According to r2SCAN on HSE06 geometries, a carbon–silicon defect pair (C_N–Si_Al) in aluminium nitride (charge +1, spin 1/2, about Cs symmetry, nucleus: Al with 3 N at 1.87 to 1.91 Å and 1 C at 1.99 Å, 1.99 Å from the atom with the most spin, mean of 2 alike) has a ²⁷Al nuclear quadrupole coupling constant (NQCC) of 3.82 MHz and a spin-up minus spin-down electron count in the atom's Voronoi cell of 0.010 electrons.
According to PBEsol on HSE06 geometries, Ga on Al's site next to La on Al's site in alpha-Al2O3 [R-3c] (charge -1, spin 1/2, about C1 symmetry, nucleus: Al with 6 O at 1.84 to 1.98 Å, 3.67 Å from the atom with the most spin) (remark: this charge is never the stable one; the sign means little, as η is near 1) has a ²⁷Al nuclear quadrupole coupling constant (NQCC) of -2.65 MHz.